Ti2TaNbC3 (space group R3m), (11-20) surface, 4.6 Å film; r2SCAN meta-GGA; specific surface energy: 3.37 J m⁻²
Zr3TiS8, 2D form; HSE06 hybrid DFT; calculated largest gap near EF: 1.588 eV; calculated HOMO-LUMO gap: 1.588 eV
Ca2NiC2 (space group P-3m1), neutral Ni vacancy, 30-atom cell; TASK; DOS within ~0.4 eV of EF: 0.388 states/eV per atom
lanthanum zirconate pyrochlore, point defect Au_{Zr}, 1 out of 8; HSE06 hybrid DFT; calculated HOMO-LUMO gap: 1.677 eV; net magnetic moment of the simulation cell (spin only): 1 Bohr magnetons; largest atomic spin magnetic moment: 0.374 Bohr magnetons
Sc5ZrRu6 (space group #71), (001) face, d_slab = 13.5 Å; HISS; DOS within ~0.2 eV of EF: 0.371 states/eV per atom
cubic CaZrF6 (space group Fm-3m), (001) surface, 8.5 Å film; N12; calculated band-gap energy: 6.84 eV
SrCaMg4Ag2 (space group #25); HSE06 hybrid DFT; DOS within ~0.4 eV of EF: 0.518 states/eV per atom
MgCd3SeTe3 (space group #156), (11-20) face, d_slab = 4.5 Å; DFT-LDA; conduction band minimum below the vacuum level: 3.36 eV
Y3CoTe (space group #11), (010) face, d_slab = 3.9 Å; DFT (PBEsol); specific surface energy: 1.15 J m⁻²
MgCdTe2 (space group R3m), Ga substituting for Mg (site 1 of 2), 1 in 8; TM (remark: doubtful: it includes the strain energy of another functional's geometry); ΔE_sub: 2.04 eV
MgScZn3 (space group #11), point defect Sc_{i}^{0}, 40-atom host supercell, chemical potentials taken from the elemental phases; r2SCAN meta-GGA; ΔEf: 1.61 eV
Ni4Au2CuAg2 (space group #12); DFT (PBEsol); DOS within ~0.4 eV of EF: 1.288 states/eV per atom; spin polarisation in the vicinity of the Fermi level: -25.86 %; largest atomic spin magnetic moment: 0.299 Bohr magnetons; formation energy referenced to the C2/m phases of Ni4Au2Ag3 and Ni4Au2Cu3: -1.368 meV/atom